Simulation summary

At the HSE06 level, AgTaWO6 (R3, rhombohedral) shows a calculated min. direct gap of 3.21 eV and a calculated E_gap with SO coupling of 3.00 eV.